DFT-r2SCAN gives a sheet of scandium(III) telluride (R-3m, No. 166) (3-layer-thick film) an ionization potential of 5.5 eV.

DFT-PBEsol predicts that the (100) surface of GeSiO4 (P-421m, No. 113) (4.4 Å slab) has an electron affinity of 4.2 eV.

PET-OMat-S (machine-learned potential) gives neutral antisite In on the P sublattice (site 2 of 4) in Ga4InP4Sb (Cm, No. 8) (30-atom supercell, referenced to the pure elements) a formation energy of 2.5 eV.

DFT-PBE predicts that neutral antisite Ru on the Rh sublattice in Al4NiRhRu2 (R-3m, No. 166) (32 atoms per supercell) has a mean outward shift of the defect site's first shell of neighbours of -0.021 Å and a largest shift of a host atom of 0.021 Å.

DFT-PBEsol predicts that the (110) surface of MoTiSi2 (P21/m, No. 11) (9.2 Å slab) has a mean distance to the nearest neighbour of 2.452 Å, a distance between the film's outermost nuclei of 7.727 Å and a shortest distance between two atoms of 2.371 Å.

PBE+D3(BJ) predicts that a neutral S vacancy (next to 3 Ce) in ZrCeO2S2 (R3m, No. 160) (24 atoms per supercell) has a net spin moment of the cell of 2 μB and a largest spin moment on one atom of 0.530 μB.

DFT-PBE gives a sheet of SbVC2 (R3m) (2 layers) (remark: doubtful) an electron affinity of 5.4 eV.

DFT-PBEsol predicts that the (10-11) surface of AlGaO3 (R-3, No. 148) (4.0 Å slab) has a mean distance to the nearest neighbour of 1.833 Å, a distance between the film's outermost nuclei of 2.615 Å and a shortest distance between two atoms of 1.819 Å.